Simulation summary

Calculations on the gas-phase reaction Zn(OMe)2 → ZnH(OMe) + HCHO with r2SCAN-D4//PBE0-D3(BJ) (remark: not checked against measurements) yield an enthalpy of reaction at 298 K of 104.6 kJ mol⁻¹.
With r2SCAN-D4//PBE0-D3(BJ), we obtain for the gas-phase reaction Ti(nPr)(NMe2)3 → TiH(NMe2)3 + propene (remark: not checked against measurements) an enthalpy of reaction at 298 K of 113.8 kJ mol⁻¹.
With optB88-vdW//PBE0-D3(BJ), we obtain for the gas-phase reaction RuCp2 → Ru(cyclo[CCHCHCHCH])Cp + H (remark: not checked against measurements) an enthalpy of reaction at 298 K of 461.6 kJ mol⁻¹.
With RPBE//PBE0-D3(BJ), we obtain for the gas-phase reaction Hf(CH3)2Cp2 → Hf(CH3)Cp2 + CH3 (remark: not checked against measurements) an enthalpy of reaction at 298 K of 236.2 kJ mol⁻¹.
Calculations on the bimolecular gas-phase abstraction step SiCl3 + MoOCl4 → SiCl4 + MoOCl3 with ωB97M-V//ωB97X-D3(BJ) (remark: this method missed its lab check on transition metals' reaction enthalpies) yield a ΔH_rxn at 298 K of -285.5 kJ mol⁻¹, a Gibbs free energy of reaction at 100 °C and 1 bar of -288.0 kJ mol⁻¹, a Gibbs free energy of reaction at 200 °C and 1 bar of -288.4 kJ mol⁻¹, a Gibbs free energy of reaction at 300 °C and 1 bar of -288.6 kJ mol⁻¹ and a Gibbs free energy of reaction at 400 °C and 1 bar of -288.8 kJ mol⁻¹.
Calculations on the abstraction reaction NbF5 + H → NbF4 + HF in the gas phase with r2SCAN-D4//ωB97X-D3(BJ) (remark: the same calculation in ωB97M-V missed its lab check on transition metals' reaction enthalpies) yield a ΔH_rxn at 298 K of -14.9 kJ mol⁻¹.
With CCSD(T)//PBE0-D3(BJ), we obtain for the gas-phase reaction B(OEt)3 + H2S → B(OEt)2(SH) + EtOH (remark: not checked against measurements) an enthalpy of reaction at 298 K of 71.6 kJ mol⁻¹.
Calculations on the gas-phase protolysis Ru(dmpd)2 + HCOOH → Ru(HCOO)(dmpd) + Hdmpd (Hdmpd: 2,4-dimethyl-1,3-pentadiene, dmpd: 2,4-dimethylpentadienyl) with r2SCAN-D4//ωB97X-D3(BJ) (remark: the same calculation in ωB97M-V missed its lab check on transition metals' reaction enthalpies) yield a ΔH_rxn at 298 K of 74.4 kJ mol⁻¹.
With PBE0-D3(BJ)//ωB97X-D3(BJ), we obtain for the gas-phase ligand exchange SiH3N(CH3)2 + AlI3 → SiH2IN(CH3)2 + AlHI2 (remark: not checked against measurements) a ΔH_rxn at 298 K of 38.0 kJ mol⁻¹.
Calculations on the gas-phase reaction Ti(C5Me5)(OMe)3 + H2 → Ti(C5Me5)H(OMe)2 + MeOH with PBE0-D3(BJ) (remark: not checked against measurements) yield an enthalpy of reaction at 298 K of 112.2 kJ mol⁻¹ and a ΔS(298 K, 1 bar) for the reaction of 49 J/(mol K).
With r2SCAN-D4//ωB97X-D3(BJ), we obtain for the gas-phase reaction Si(CH3)3(OCH3) + SiF(OSiH3)3 → SiF(CH3)3 + Si(OCH3)(OSiH3)3 (second reactant: a molecular model of a fluoride; surface modeled: silica) (remark: not checked against measurements) a ΔH_rxn at 298 K of -13.3 kJ mol⁻¹.
Calculations on the gas-phase reaction cyclo[CH2CH2CH2CH2CH2CH2CHCH] → cyclo[CH2CH2CH2CH2CH2CHCHCH] + H with rev-vdW-DF2//PBE0-D3(BJ) (remark: not checked against measurements) yield an enthalpy of reaction at 298 K of 337.0 kJ mol⁻¹.
With r2SCAN+rVV10//PBE0-D3(BJ), we obtain for the gas-phase reaction Sc(Me-amd)Cp2 → Sc(CH3)Cp2 + CH3NCNCH3 (Me-amd: N,N'-dimethylacetamidinate) (remark: not checked against measurements) an enthalpy of reaction at 298 K of 294.3 kJ mol⁻¹.
With RPBE//PBE0-D3(BJ), we obtain for the gas-phase reaction CH3C(CH2)CCH → CH2CCCH + CH3 an enthalpy of reaction at 298 K of 321.4 kJ mol⁻¹.
Calculations on the gas-phase reaction AlMe2(NEtMe) → AlHMe2 + MeN=CHMe with ωB97M-V//PBE0-D3(BJ) (remark: not checked against measurements) yield an enthalpy of reaction at 298 K of 167.5 kJ mol⁻¹, a Gibbs free energy of reaction at 298 K and 1 bar of 117 kJ mol⁻¹, a Gibbs free energy of reaction at 500 K and 1 bar of 81 kJ mol⁻¹ and a Gibbs free energy of reaction at 700 K and 1 bar of 45 kJ mol⁻¹.
Calculations on the gas-phase oxidative addition Rh(acac)(cod) + NH3 → RhH(acac)(NH2)(cod) (acac: acetylacetonate, cod: 1,5-cyclooctadiene) with ωB97M-V//ωB97X-D3(BJ) (remark: this method missed its lab check on transition metals' reaction enthalpies; a species has a lower, rearranged form) yield a ΔH_rxn at 298 K of 116.8 kJ mol⁻¹, a Gibbs free energy of reaction at 100 °C and 1 bar of 171.6 kJ mol⁻¹, a Gibbs free energy of reaction at 200 °C and 1 bar of 186.3 kJ mol⁻¹, a Gibbs free energy of reaction at 300 °C and 1 bar of 200.9 kJ mol⁻¹ and a Gibbs free energy of reaction at 400 °C and 1 bar of 215.3 kJ mol⁻¹.
With ωB97M-V//PBE0-D3(BJ), we obtain for the gas-phase reaction Al(dmap)I2 → Al(CH3N(CH2)CH3)I2 + CH3CHO (dmap: 1-dimethylamino-2-propoxide) (remark: not checked against measurements) an enthalpy of reaction at 298 K of 267.8 kJ mol⁻¹.
With rev-vdW-DF2//PBE0-D3(BJ), we obtain for the gas-phase reaction CH3C(O)CHO → CH3CO + HCO (remark: not checked against measurements) an enthalpy of reaction at 298 K of 286.5 kJ mol⁻¹.
Calculations on the gas-phase reaction CH3C(CH2)NCCH2 → CH2CCH2 + CH2CNH with rev-vdW-DF2//PBE0-D3(BJ) (remark: not checked against measurements) yield an enthalpy of reaction at 298 K of 133.2 kJ mol⁻¹.
Calculations on the gas-phase reaction CH2CCH2 → CH2CCH + H with CCSD(T)//PBE0-D3(BJ) yield an enthalpy of reaction at 298 K of 379.2 kJ mol⁻¹.
Calculations on the gas-phase protolysis MoO2Br2 + (CH3)3CNH2 → MoO2((CH3)3CNH)Br + HBr with PW6B95-D3(BJ)//ωB97X-D3(BJ) (remark: the same calculation in ωB97M-V missed its lab check on transition metals' reaction enthalpies) yield a ΔH_rxn at 298 K of 20.8 kJ mol⁻¹.
Calculations on the insertion TaBr5(g) + SiH2(g) → Ta(SiH2Br)Br4(g) with PW6B95-D3(BJ)//ωB97X-D3(BJ) (remark: the same calculation in ωB97M-V missed its lab check on transition metals' reaction enthalpies; the bond is only partly broken in the product) yield a ΔH_rxn at 298 K of -223.8 kJ mol⁻¹.
Calculations on the gas-phase reaction Pt(MeCp)(CH3)3 → Pt(CH3)2 + cyclo[C(CH3)CH(CH3)CHCHCH] with ωB97M(2)//PBE0-D3(BJ) (remark: not checked against measurements) yield an enthalpy of reaction at 298 K of 174.8 kJ mol⁻¹.
With ωB97M(2)//PBE0-D3(BJ), we obtain for the gas-phase reaction SiMe2Cl2 + HF → SiMe2FCl + HCl an enthalpy of reaction at 298 K of -45.7 kJ mol⁻¹.
With ωB97M-V//PBE0-D3(BJ), we obtain for the gas-phase reaction GaCl2(OtBu) → GaCl2(OH) + Me2C=CH2 (remark: not checked against measurements) an enthalpy of reaction at 298 K of 62.2 kJ mol⁻¹, a Gibbs free energy of reaction at 298 K and 1 bar of 7 kJ mol⁻¹, a Gibbs free energy of reaction at 500 K and 1 bar of -33 kJ mol⁻¹ and a Gibbs free energy of reaction at 700 K and 1 bar of -73 kJ mol⁻¹.
With r2SCAN-D4//PBE0-D3(BJ), we obtain for the gas-phase reaction Be(OiPr)2 → Be(OH)(OiPr) + propene (remark: not checked against measurements) an enthalpy of reaction at 298 K of 61.0 kJ mol⁻¹.
Calculations on the gas-phase reaction RhF5 → RhF4 + F with rev-vdW-DF2//PBE0-D3(BJ) (remark: not checked against measurements) yield an enthalpy of reaction at 298 K of 218.1 kJ mol⁻¹.
With r2SCAN-D4//ωB97X-D3(BJ), we obtain for the gas-phase silylation WH2Cp2 + SiH2Cl2 → WH(SiHCl2)Cp2 + H2 (remark: not checked against measurements) a ΔH_rxn at 298 K of -56.2 kJ mol⁻¹.
With PBE0-D3(BJ), we obtain for the gas-phase reaction Mg(dmap)2 + H2O → Mg(OH)(dmap) + Hdmap (dmap: 1-dimethylamino-2-propoxo) (remark: not checked against measurements) an enthalpy of reaction at 298 K of 71.1 kJ mol⁻¹ and a ΔS(298 K, 1 bar) for the reaction of 64 J/(mol K).
With CCSD(T)//PBE0-D3(BJ), we obtain for the gas-phase reaction Si3H8 → SiH3SiH + SiH4 an enthalpy of reaction at 298 K of 224.1 kJ mol⁻¹.
Calculations on the gas-phase reaction BiH2Et → BiH + C2H6 with ωB97M(2)//PBE0-D3(BJ) (remark: not checked against measurements; spin-orbit coupling is treated only roughly) yield an enthalpy of reaction at 298 K of -23.9 kJ mol⁻¹.
Calculations on the gas-phase reaction BiH2Br → BiH + HBr with CCSD(T)//PBE0-D3(BJ) (remark: not checked against measurements; spin-orbit coupling is treated only roughly) yield an enthalpy of reaction at 298 K of 86.4 kJ mol⁻¹.